Simulation summary

Task: estimate the r²SCAN result for lithium ytterbium gold phosphide (LiYbAu₂P₂) [P-3m1] (constrained to the LiYbCu₂P₂ lattice).
Answer: bulk modulus B_0 168 GPa